With RPBE, we obtain for Al at the Σ9 (221)[1-10] symmetric tilt grain boundary in fcc Ir (1.13 solute atoms per nm²) (remark: the same calculation in r2SCAN missed its lab check) a lowest segregation energy E_seg,min with respect to the most stable solute site in bulk Ir (negative if bound) of -0.13 eV.